Simulation summary

According to revTPSS, β′-AgZn [Pm-3m] has a net magnetization of 0.00 μB per atom.

According to DFT (r2SCAN), FeMo17N36 [Cm] (remark: the magnetic order is undecided) has a net magnetization of 0.04 μB per atom.

According to DFT (LDA), Cu₇Ge [Fm3̄m, no. 225] has a net magnetization of 0.00 μB per atom.

At the DFT (r2SCAN) level, Pt₂MgSc₃ [Pmc2₁, no. 26] shows a net magnetization of 0.00 μB per atom.

At the DFT (r2SCAN) level, BiRhSr [P2₁/c, no. 14] shows a net magnetization of 0.00 μB per atom.

According to r²SCAN+U, VMn₂SbO₆ [P1, no. 1] has a net magnetization of 0.20 μB per atom.

At the DFT (r2SCAN) level, NaCaRuGe2 [C2/m] shows a net magnetization of 0.00 μB per atom.

According to r²SCAN+rVV10, Zr2TiN2 [C2/m] has a net magnetization of 0.00 μB per atom.